Bi<sub>2</sub>Mg<sub>2</sub>NaRb [P4mm] by PET-OMat-S (machine-learned potential) -> C<sub>44</sub> 6.13 GPa, ν<sub>H</sub> 0.260, aggregate compressional wave velocity V<sub>P</sub> 2.406 km s⁻¹, polycrystalline transverse sound velocity 1.371 km s⁻¹, Debye temperature (elastic) 138.0 K
SnPb<sub>4</sub>Se<sub>2</sub>Te<sub>3</sub> [R3m] by GFN1-xTB (tight binding) -> C<sub>44</sub> 113.4 GPa, ν<sub>H</sub> 0.281, aggregate compressional wave velocity V<sub>P</sub> 4.296 km s⁻¹, polycrystalline transverse sound velocity 2.371 km s⁻¹, Debye temperature (elastic) 260.7 K
Cs2KRbSe2 [P-4m2] by MACE-MPA-0 (machine-learned potential) -> C<sub>44</sub> 9.35 GPa, ν<sub>H</sub> 0.281, aggregate compressional wave velocity V<sub>P</sub> 3.256 km s⁻¹, polycrystalline transverse sound velocity 1.796 km s⁻¹, Debye temperature (elastic) 164.8 K
Au<sub>7</sub>Cu<sub>2</sub> [P-31m] by EAM (force field) -> C<sub>44</sub> 30.51 GPa, highest zone-center phonon frequency of the computed cell 162.7 cm⁻¹, ν<sub>H</sub> 0.402, aggregate compressional wave velocity V<sub>P</sub> 3.451 km s⁻¹, polycrystalline transverse sound velocity 1.395 km s⁻¹, Debye temperature (elastic) 186.9 K